DFT results

Within SevenNet-0 (machine-learned potential), SbGaN$_2$ (No. 156) is found to have a lowest q = 0 optical phonon frequency ν$_{opt}$ (minus sign if imaginary) of 56.36 cm⁻¹.